DFT results

When zirconium titanium hafnium nitride (Zr4TiHfN6) (P3m1, no. 156) is calculated with SevenNet-0 (machine-learned potential), the frequency of the lowest Γ-point optical mode (negative values denote imaginary frequencies) is 70.56 cm⁻¹.